Calculated properties

RPBE on rescaled r²SCAN geometries run on CuAl2 (I4/mcm, No. 140), freestanding 0.8-nm-thick (100)-oriented thin film, 8 atomic layers, both faces Al-terminated and cut 1.09 Å above the next Al layer, with 3.5 O atoms/nm² adsorbed in an ordered layer on the top face (remark: not checked against measurements; partly reconstructed from the ideal cut) finished: surface binding energy per adsorbed O atom with respect to ½ O2 (negative if favourable, not ZPE-corrected) = -3.75 eV
PBEsol on rescaled r²SCAN geometries run on MoSi2 (I4/mmm, No. 139), freestanding 1.19-nm-thick (101)-oriented thin film, 12 atomic layers, both faces Si-terminated and cut 0.99 Å above the next Mo layer, with 7.4 O atoms/nm² adsorbed in an ordered layer on the top face (remark: not checked against measurements) finished: surface binding energy per adsorbed O atom with respect to ½ O2 (negative if favourable, not ZPE-corrected) = -3.25 eV
DFT (r2SCAN) run on TaP (I4_1md, No. 109), freestanding 1.14-nm-thick (001)-oriented thin film, 8 atomic layers, unlike faces with the top one Ta-terminated, with 9 O atoms/nm² adsorbed in an ordered layer on the top face (remark: not checked against measurements; for the clean film: magnetic here, unlike the bulk, perhaps spuriously) finished: surface binding energy per adsorbed O atom with respect to ½ O2 (negative if favourable, not ZPE-corrected) = -4.69 eV